compound & space group & theory & remark & formation energy [eV per atom] \\
\hline
TaSbO$_5$ & Amm2 & DFT (LDA) & doubtful: it includes the strain energy of another functional's geometry & -2.33 \\
CuInNF & P3m1 & DFT-PBEsol & - & -0.46 \\
MgZnO2 & R-3m & DFT-PBE & - & -1.91 \\
InGaS$_2$ & P6$_3$mc & PBE+D3(BJ) & - & -0.62 \\